[r2SCAN meta-GGA] a Ge dangling bond (backed by three O) near the interface of GeO2 on Ge(001), 3.7 Å into the amorphous GeO2 from interface 2, total charge 0, reaction: Ge• + HCl → Ge-Cl + H (remark: one path at one site in one model; the released atom ends up bonded, not free; an end point may not be fully relaxed; not checked against measurements): ΔE of reaction, isolated reactants to isolated products = 1.12 eV